Computed values

tetragonal BaHgAsH (space group P4/nmm), biaxially strained by -0.5% in the (001) plane | PBEsol | cell volume per atom: 21.6 Å^3/atom